At the PBE level, TaNiSi2 (Cmcm) shows an E_form of -0.3 eV/atom. According to r²SCAN+D4, C2N4TeS (Pc) has an E_form of 0.5 eV/atom. According to PBE, UMn2P2 (I4/mmm) has an E_form of -0.8 eV/atom. At the r²SCANh level, Be₂Li₂Se₄Zn (P-4m2) shows an E_form of -1.0 eV/atom. At the PBE level, Si (elemental silicon) (I-42d) (nonmagnetic calculation) shows an E_form of 0.3 eV/atom. At the r²SCAN level, Zr6NiSi2 (I4/m) shows an E_form of -0.6 eV/atom. At the r²SCAN+rVV10 level, Ba₃S₇Zr₂ (I4/mmm) shows an E_form of -2.2 eV/atom. According to PBE, ScFe (Pm-3m) has an E_form of 0.0 eV/atom.